trigonal ordered Ga0.5In0.5N in P3m1 by MACE-MPA-0 (machine-learned potential) → formation energy -0.19 eV per atom
monoclinic YSc2N3 in C2/m, C2/m-type order, 50% pairs of dissimilar atoms by DFT (PBEsol) → formation energy -1.97 eV per atom
Lu3Sc5Te in P-62m by DFT (PBE) → formation energy -0.27 eV per atom
hexagonal SiC in P6_3/mmc by r2SCAN meta-GGA → formation energy 0.50 eV per atom; vs experiment: SiC (β, cubic, F-43m): formation enthalpy = -65.3 kJ/mol (298 K)
trigonal TaMoN2 in P-3m1 by PET-OMat-S (machine-learned potential) → formation energy -0.76 eV per atom
Al2SbBi in P4mm by PBE+D3(BJ) → formation energy 0.09 eV per atom
Sn5GePb4 in Imm2 by PET-MAD-S 1.6 (machine-learned potential) → formation energy 0.12 eV per atom
hexagonal ordered Mg0.5Zn0.5O in P-6m2 by DFT (PBE) → formation energy -2.00 eV per atom
orthorhombic OsTeSe in Pmn2_1 by r2SCAN meta-GGA → formation energy -0.18 eV per atom
orthorhombic CrMnIr2B2 in Amm2 by DFT (PBE) → formation energy -0.31 eV per atom
orthorhombic Nb2O5 in Cmmm by MACE-MPA-0 (machine-learned potential) → formation energy -2.72 eV per atom; vs experiment: Nb2O5 (phase not stated): formation enthalpy = -463.2 kcal/mol (298 K)
rhombohedral CaY2CrO6 in R-3 by DFT (PBEsol) → formation energy -2.95 eV per atom
trigonal RbCsGeF6 in P3m1 by DFT (PBE) → formation energy -2.78 eV per atom
orthorhombic ZrNbPt2 in Amm2 by r2SCAN meta-GGA → formation energy -0.84 eV per atom
orthorhombic MoAsI in Pnma by optB88-vdW (remark: doubtful: it includes the strain energy of another functional's geometry) → formation energy 0.00 eV per atom
rhombohedral BeHg3S3Se in R3m by DFT (PBEsol) → formation energy -0.28 eV per atom
monoclinic Lu4O3Se3 in Cm by revPBE+D3(BJ) (remark: doubtful: it includes the strain energy of another functional's geometry) → formation energy -2.65 eV per atom
orthorhombic TaSbS5 in Amm2 by SevenNet-0 (machine-learned potential) (remark: doubtful: it relaxed to a cell whose proportions differ from the given one's by over 8%) → formation energy -0.28 eV per atom
rhombohedral ordered In0.5Al1.5O3 in R3 by revTPSS → formation energy -2.67 eV per atom
rhombohedral NiMo3 in R-3m by DFT (PBE) → formation energy 0.21 eV per atom
orthorhombic HgSO4 in Pmn2_1 by SevenNet-0 (machine-learned potential) → formation energy -1.05 eV per atom; vs experiment: formation enthalpy = -707.5 kJ/mol (298 K)
Pt2GeSi in P21/m by DFT (PBEsol) → formation energy -0.62 eV per atom
rhombohedral ordered PtGe0.25Si0.75 in R3m by TPSS (remark: doubtful: it includes the strain energy of another functional's geometry) → formation energy -0.46 eV per atom
hexagonal MoReS4 in P-6m2 by rev-vdW-DF2 → formation energy -0.71 eV per atom
ordered Hf0.5Ti0.5Si0.5Ge0.5Te4, freestanding sheet by r2SCAN meta-GGA (remark: doubtful: it includes the strain energy of another functional's geometry) → formation energy -0.44 eV per atom
hexagonal Ca3Cu3SbPAs in P-6 by MACE-MPA-0 (machine-learned potential) → formation energy -0.63 eV per atom
orthorhombic ordered Sc0.5In0.25Ga0.25N in Fmmm by PET-OMAD-S (machine-learned potential) → formation energy -0.99 eV per atom
Li2Ag in R3m by rev-vdW-DF2 → formation energy -0.08 eV per atom
tetragonal CoW2Ge3Si3 in I4mm by PET-OMat-S (machine-learned potential) → formation energy -0.03 eV per atom
trigonal TaNbCN in P3m1 by DFT (PBEsol) → formation energy -0.83 eV per atom
triclinic TaVMoO8 in P1, P1-type order, 100% pairs of dissimilar atoms by DFT (PBEsol) → formation energy -2.35 eV per atom
monoclinic HfZr2N3 in C2/m by r2SCAN meta-GGA → formation energy -2.00 eV per atom